Simulation summary

formula, space group, case, method, remark, work function [eV]
MgNi₄As₂(001) surface, "P4₂/mnm, No. 136", 9.1 Å slab, DFT (r2SCAN), -, 4.67
Sr₂YS₃(11-20) surface, "P-3m1, No. 164", 8.1 Å slab, HISS, -, 1.94
IrNiCuAl(110) surface, "F-43m, No. 216", 4.1 Å slab, DFT (r2SCAN), -, 4.85
Ca2Bi3, C2/m, "(100) surface, 12.0 Å film", DFT-PBEsol, -, 4.22
Fe₄ZnGa(100) surface, "C2/m, No. 12", 14.0 Å slab, HISS, -, 3.85
TiCo₅(100) surface, "Cmmm, No. 65", 7.0 Å slab, DFT-PBEsol, doubtful, 4.49
Sc₄BBrCl₄(010) surface, "C2/m, No. 12", 7.1 Å slab, DFT-PBEsol, -, 2.86
LaAuInGa₂(100) surface, "Imm2, No. 44", 6.5 Å slab, DFT-PBEsol, -, 3.99
La8PdSn2, -, "(001) film, about 13 Å thick (on the ordered crystal's own axes)", DFT-PBEsol, -, 3.05
ZrGe(010) surface, "Cmcm, No. 63", 15.1 Å slab, r²SCAN+SOC, -, 3.40
RhPdAs(100) surface, "P4/nmm, No. 129", 3.9 Å slab, DFT (r2SCAN), -, 4.71
L10 VPt(110) surface, -, 9.4 Å slab, DFT (r2SCAN), -, 4.70
Co₂Pd₃Ni₂(11-20) surface, "R3m, No. 160", 3.9 Å slab, DFT (r2SCAN), -, 4.50
Nb5Ir4Pd, P4/mmm, "(101) surface, 8.4 Å film", SOGGA, -, 4.17
Pt2NiCuAl6, Cm, "(010) surface, 8.3 Å film", DFT (r2SCAN), -, 4.76
Sr5Mg, P-62m, "(10-10) surface, 6.1 Å film", DFT (r2SCAN), -, 2.61
Pt₃Ni₄(11-20) surface, "R-3m, No. 166", 5.3 Å slab, DFT-PBEsol, -, 5.06
Ta₅Ru(100) surface, "C2/m, No. 12", 9.7 Å slab, DFT (r2SCAN), -, 4.01
LiP(010) surface, "P2₁/c, No. 14", 9.8 Å slab, DFT-PBEsol, -, 4.28
Ti₂In₃(100) surface, "P4/m, No. 83", 10.1 Å slab, r²SCAN+SOC, -, 4.13
SrNbIr(100) surface, "P4/nmm, No. 129", 6.8 Å slab, hybrid DFT (HSE06), -, 3.23
IrRhZnSi(110) surface, "F-43m, No. 216", 4.2 Å slab, DFT (LDA), -, 4.96
ScHCl, "R-3m, No. 166", "2D sheet, 3L", rVV10, -, 3.99
Sr₂MgZn(110) surface, "P4/mmm, No. 123", 13.7 Å slab, rev-vdW-DF2, -, 2.78
W₂N₃, "P6₃/mmc, No. 194", "2D sheet, 2L", optB88-vdW, -, 7.22
Co₄PtAl₅(110) surface, "P4/mmm, No. 123", 7.9 Å slab, DFT-PBEsol, -, 4.95
BaCu2Sb2, P4/nmm, "(100) surface, 9.3 Å film", hybrid DFT (HSE06), -, 3.96
Mg₃Y₂Au₄(10-10) surface, "P-3m1, No. 164", 8.2 Å slab, DFT-PBEsol, -, 3.33
Au₇Ag₂In₂(110) surface, "C2/m, No. 12", 18.6 Å slab, hybrid DFT (HSE06), -, 4.37
AgBi₂F₈(110) surface, "C2/m, No. 12", 3.5 Å slab, GAM, -, 6.74
Zr₃VTe₈, "R-3m, No. 166", "2D sheet, 2L", DFT (LDA), -, 5.23
CmPd₃, -, "(111)-oriented film, ~7 Å thick, outermost Cm replaced by Hf", DFT (r2SCAN), -, 4.71